Formula & Symmetry & Functional & Mean electron effective mass [electron masses] \\
\hline
strontium erbium bismuth oxide Sr2ErBiO6 & P2_1/c & DFT-r2SCAN & 0.64 \\